[PET-OMAD-S (machine-learned potential)] InI (indium iodide) (No. 63): formation energy = -0.6 eV per atom; vs experiment: formation enthalpy = -115.9 kJ/mol, or -0.6006 eV/atom (orthorhombic, 298 K)
[r2SCAN meta-GGA] PtAsCu6 (No. 225): density of states within about 0.4 eV of the Fermi level = 0.317 states/eV per atom
[HSE06@PBE] GeSiO4 (No. 109), (110) surface plane, 4.4-Å-thick slab: electron affinity = 5.2 eV
[SevenNet-l3i5 (machine-learned potential)] Ce3ZrO8 (cerium zirconium oxide) (No. 221) (remark: doubtful: the cell and its end members may not have kept one structure): energy of mixing from CeO2 and ZrO2 in the Fm-3m structure = 15.56 meV/atom
[GGA-PBE] TiPtSi (F-43m), Mn substituting for Ti, 12.5% Mn: net spin moment of the cell = 3 μB, largest spin moment on one atom = 3.446 μB
[PET-OMAD-S (machine-learned potential)] MgSn2Br6 (P-31m): volume = 31 Å³ per atom
[r2SCAN meta-GGA] Rb2ClI (No. 123): formation energy = -2.0 eV per atom
[GGA-PBEsol] Pb2Mg3As2O2 (I4/mmm), neutral Mg vacancy (4-fold site), 36-atom cell: computed widest gap near the Fermi level = 0.353 eV, computed gap between filled and empty levels = 0.000 eV
[GGA-PBE] HfNb2Zr3C3N3 (No. 157), (10-10) surface plane, 9.5-Å-thick slab: mean distance to the nearest neighbour = 2.160 Å, distance between the film's outermost nuclei = 8.021 Å, shortest distance between two atoms = 2.021 Å
[HSEsol] Al2CO (No. 187), (11-20) surface plane, 5.2-Å-thick slab: ionization energy = 5.4 eV
[PET-MAD-S 1.6 (machine-learned potential)] PtPBr (No. 156), neutral bromine-on-platinum antisite, 27-atom supercell, referenced to the pure elements (remark: doubtful: it includes the strain energy of another functional's geometry): formation energy = 1.4 eV
[GGA-PBEsol] Pb3Se2Te (P-3m1), Ga substituting for Pb (next to 3 Se and 3 Te), under -1.5% of biaxial strain in the (0001) plane ({111} on the underlying cubic axes), 16.7% Ga: lattice constant a = 4.324 Å, lattice constant c = 10.62 Å, mean distance from the doped site to its 6 nearest neighbours = 2.937 Å, change in volume per atom = -3.038 %